Compound  Symmetry  Case  Functional  Remark  Result
yttrium-doped tetragonal ZrO₂ (space group P42/nmc) with Y on 6.25% of its cation sites and compensating vacancies on 1.56% of its O sites  -  Zr₃₀Y₂O₆₃ SQS supercell, one configuration, matched to the polar phase's (001) plane at -1% biaxial strain, own lowest-energy orientation  r2SCAN+rVV10  not checked against measurements  minimum pseudocubic lattice parameter 5.026 Å; intermediate axis length of the pseudocubic unit cell 5.115 Å; length of the longest pseudocubic cell edge 5.228 Å
H-terminated Ge(110)  -  reaction SiH4(g) + H* → SiH3* + H2(g) (exchange with a surface group; the molecule's Si atom gives one of its own H atoms to the leaving group, and takes the surface's) at a surface Ge atom, slab model with a 1.36 nm² lateral cell  HSE06-D3(BJ)//r2SCAN+rVV10  not checked against measurements  E_ads before reaction (negative = bound) -0.20 eV; energy of reaction between isolated reactants and isolated products -0.33 eV; energy of reaction from isolated reactants to adsorbed products, before any product desorbs -0.39 eV; energy cost of desorbing the gaseous product from the surface 0.06 eV
bare, unpassivated amorphous InGaZnO₄  -  C atom (bonded to 3 F and C; C-F 1.33 to 1.34 Å, C-C 1.55 Å) of intact adsorbed hexafluoroacetylacetone (enol), θ = 0.86 nm⁻²  HSE06 ΔSCF on r2SCAN+rVV10 geometries  not checked against measurements; one small patch, and a learned potential made the glass; at best metastable, as a reacted form is lower; a bond of the surface opens  C 1s core-level shift with respect to the C atom of gaseous hexafluoroacetylacetone that is bonded to 3 F and C and lies 1.34, 1.34, 1.34 and 1.52 Å from its heavy neighbours -1.35 eV
gaseous RhOBr⁺  -  quartet, cation of: bromooxorhodium  ωB97X-D3(BJ)  a ground state's spin is unsure  Rh Hirshfeld charge 0.82 e; O Hirshfeld charge -0.07 e; Br Hirshfeld charge 0.24 e; Hirshfeld spin population on the Rh atom 1.45; Hirshfeld spin population on the O atom 0.95; Hirshfeld spin population on the Br atom 0.60
(101) surface of α-cristobalite SiO₂ with a single-silanol density of 4.9 nm⁻²  -  C atom (bonded to 3 H and C; one of 3 alike) of intact adsorbed Y(MeCp)3, θ = 0.61 nm⁻²  PBEsol ΔSCF on r2SCAN+rVV10 geometries  its lab check passed, but had no case like this  C 1s core-level binding energy (CLBE, from the surface's pre-adsorption vacuum level, aligned to one measured peak) 290.10 eV
TiC  Fm-3m  Ag migration by the vacancy mechanism, on Ti's site, paired with a vacancy of Ti  r2SCAN  this method missed its lab check; a lower path may be missing  Q at fixed vacancy concentration 3.74 eV
Ru(tmm)(CO)2 adsorbed on Ru(0001)  -  tmm: trimethylenemethane  rev-vdW-DF2  -  shortest bond from adsorbate Ru to surface Ru 2.40 Å; shortest interfacial C–Ru bond, adsorbate C to surface Ru 2.01 Å; shortest interfacial H–Ru bond, adsorbate H to surface Ru 2.00 Å; d_max(Ru-C) within the adsorbate 2.19 Å; max. C-C bond length (adsorbate) 1.50 Å; intramolecular C–H bond length of the adsorbed species 1.15 Å
gaseous PhEt  -  name: ethylbenzene  CCSD(T)//ωB97X-D3(BJ)  -  vertical IE 8.96 eV; adiabatic ionization energy 8.76 eV